Calculated properties

Task: estimate the BLYP result for orthorhombic Mo$_2$GeSi$_3$ (space group Amm2, no. 38).
Answer: enthalpy of formation 0.0 eV atom⁻¹

Q: What does RPBE give for tetragonal HfVCN (space group P4/mmm, no. 123) (remark: doubtful)?
A: The enthalpy of formation is -0.9 eV atom⁻¹.

Q: What does r²SCAN give for orthorhombic Ti$_3$HfSi$_4$ (space group Pmc2$_1$, no. 26)?
A: The enthalpy of formation is -0.8 eV atom⁻¹.

Q: What does GGA-PBEsol give for orthorhombic InAgSTe (space group I2$_1$2$_1$2$_1$, no. 24)?
A: The enthalpy of formation is -0.3 eV atom⁻¹.

Q: What does GGA-PBE give for orthorhombic ZrHfSe$_4$ (space group Pmmn, no. 59) (remark: doubtful: it includes the strain energy of another functional's geometry)?
A: The enthalpy of formation is -1.1 eV atom⁻¹.

Task: estimate the rev-vdW-DF2 result for trigonal In$_2$TeSe (space group P3m1, no. 156).
Answer: enthalpy of formation -0.4 eV atom⁻¹

Q: What does PET-OMat-S (machine-learned potential) give for rhombohedral Zn$_5$CdMg$_2$Se$_8$ (space group R3m, no. 160)?
A: The enthalpy of formation is -0.8 eV atom⁻¹.

Task: estimate the LDA result for trigonal calcium nitride hydride (Ca$_2$NH) (space group P$\bar{3}$m1, no. 164).
Answer: enthalpy of formation -1.2 eV atom⁻¹

Task: estimate the GGA-PBE result for orthorhombic TiVSi$_2$ (space group Pmmm, no. 47).
Answer: enthalpy of formation -0.4 eV atom⁻¹

Q: What does LDA give for cubic magnesium antimonide (Mg$_3$Sb$_2$) (space group Pn$\bar{3}$m, no. 224)?
A: The enthalpy of formation is -0.2 eV atom⁻¹.
Measurements on Mg3Sb2 (P-3m1) find a formation enthalpy of -68.1 kcal/mol.

Q: What does MACE-MPA-0 (machine-learned potential) give for tetragonal Ni$_3$Pt$_3$FeCo (space group P$\bar{4}$m2, no. 115)?
A: The enthalpy of formation is -0.1 eV atom⁻¹.

Q: What does LAK give for orthorhombic Ta$_2$SiGe (space group Pmmm, no. 47)?
A: The enthalpy of formation is -0.1 eV atom⁻¹.

Q: What does PET-OMAD-S (machine-learned potential) give for cubic GaSrLi$_3$Te$_4$ (space group P$\bar{4}$3m, no. 215)?
A: The enthalpy of formation is -0.7 eV atom⁻¹.

Q: What does PET-OMat-S (machine-learned potential) give for Ag3AuCl4 (space group I4/mmm)?
A: The enthalpy of formation is -0.4 eV atom⁻¹.

Q: What does LDA give for MoCo2 (space group Fd-3m) (remark: doubtful)?
A: The enthalpy of formation is -0.1 eV atom⁻¹.

Task: estimate the GGA-PBEsol result for trigonal CdHgSSe (space group P3m1, no. 156).
Answer: enthalpy of formation -0.4 eV atom⁻¹

Task: estimate the AM05 result for ZnCdGaSc3O8 (space group R3m) (remark: doubtful: it includes the strain energy of another functional's geometry).
Answer: enthalpy of formation -2.6 eV atom⁻¹

Task: estimate the GGA-PBE result for trigonal Al$_2$Zr$_4$CN (space group P$\bar{3}$m1, no. 164) (remark: doubtful: it includes the strain energy of another functional's geometry).
Answer: enthalpy of formation -0.9 eV atom⁻¹

Task: estimate the LDA result for hexagonal Nb$_3$HfC$_2$N$_2$ (space group P$\bar{6}$m2, no. 187) (remark: doubtful: it includes the strain energy of another functional's geometry).
Answer: enthalpy of formation -1.2 eV atom⁻¹

Q: What does MACE-MPA-0+D3(BJ) (machine-learned potential) give for trigonal TaNa$_3$Sb$_2$O$_9$ (space group P$\bar{3}$m1, no. 164)?
A: The enthalpy of formation is -2.1 eV atom⁻¹.

Q: What does PBE+U give for monoclinic CoFe$_2$Ag$_3$O$_6$ (space group C2/m, no. 12)?
A: The enthalpy of formation is -1.2 eV atom⁻¹.

Q: What does PET-OMat-S+D3(BJ) (machine-learned potential) give for cubic Zn$_4$Te$_3$Se (space group P$\bar{4}$3m, no. 215)?
A: The enthalpy of formation is -0.4 eV atom⁻¹.

Q: What does revTPSS give for tetragonal PbZrBa$_2$O$_6$ (space group P4/mmm, no. 123) (remark: doubtful: it includes the strain energy of another functional's geometry)?
A: The enthalpy of formation is -2.5 eV atom⁻¹.

Q: What does PET-OMat-S (machine-learned potential) give for cubic AgNi$_2$Te$_4$ (space group Fd$\bar{3}$m, no. 227)?
A: The enthalpy of formation is -0.2 eV atom⁻¹.

Task: estimate the MACE-MPA-0+D3(BJ) (machine-learned potential) result for orthorhombic HgCdS$_2$ (space group Ima2, no. 46).
Answer: enthalpy of formation -0.4 eV atom⁻¹

Task: estimate the GGA-PBEsol result for VNiZn (space group Imm2).
Answer: enthalpy of formation -0.1 eV atom⁻¹

Task: estimate the GGA-PBEsol result for tetragonal Al$_2$InF$_9$ (space group P4/mmm, no. 123).
Answer: enthalpy of formation -3.1 eV atom⁻¹

Task: estimate the SCAN result for δ′-niobium nitride (space group P6$_3$/mmc, no. 194).
Answer: enthalpy of formation -1.3 eV atom⁻¹
As measured, NbN (phase not stated) has a formation enthalpy of -56.2 kcal/mol (298 K).

Task: estimate the WC result for tetragonal Ru$_2$ScNaO$_6$ (space group I$\bar{4}$2m, no. 121).
Answer: enthalpy of formation -1.7 eV atom⁻¹

Task: estimate the PET-MAD-S 1.6 (machine-learned potential) result for orthorhombic GaIn$_4$Sb$_3$As$_2$ (space group Imm2, no. 44).
Answer: enthalpy of formation -0.3 eV atom⁻¹

Q: What does PBE+D4 give for trigonal Cu$_2$SbBr (space group P3m1, no. 156)?
A: The enthalpy of formation is 0.0 eV atom⁻¹.

Q: What does r²SCAN give for YSc6InN8 (space group Cmmm) (remark: doubtful: it includes the strain energy of another functional's geometry)?
A: The enthalpy of formation is -1.9 eV atom⁻¹.